| Compound | System | Functional | Remark | ⁶⁷Zn quadrupolar coupling constant C_Q [MHz] | EFG tensor asymmetry |
|---|---|---|---|---|---|
| reduced-density amorphous InGaZnO₄ (ρ = 5.24 g cm⁻³) | Zn atom (bonded to 4 O; 2.60 Å from the defect) at interstitial H (charge +1; as a hydroxyl; nearest metals Zn at 2.6 Å, Zn at 2.6 Å, In at 2.8 Å, In at 2.9 Å and Ga at 3.2 Å) | r²SCAN | such values missed their lab check; a learned potential made the glass | -18.7 | 0.76 |